Calculated properties

crystal; space group; system; theory; remark; ¹¹B Fermi contact term A_iso [MHz]; dipolar hyperfine coupling T of ¹¹B (A∥ = a_iso + 2T) [MHz]
BN; F4̄3m; nearest-neighbor C_B–Mg_B pair, charge -1, spin 1/2, about C1 symmetry, nucleus: B with 4 N at 1.54 to 1.59 Å, 2.55 Å from the atom with the most spin; r²SCAN on HSE06 geometries; "this charge is never the stable one; in a test radical the isotropic part was over 25% off the all-electron value"; 13.7; 1.95